Crystal	Case	Theory	Remark	Valence band offset relative to the wurtzite phase (anion-aligned) [eV]	LUMO level relative to the wurtzite phase's LUMO, aligned at the anions [eV]
rock salt GaN with Zn on 25% of the cation sites and Mo on 8.33% of the cation sites	stress-free, one quasi-random Ga32Zn12Mo4N48 cell	HSE06 on r²SCAN+rVV10 geometries	not checked against measurements; an electronic state is unsure	-0.73	0.28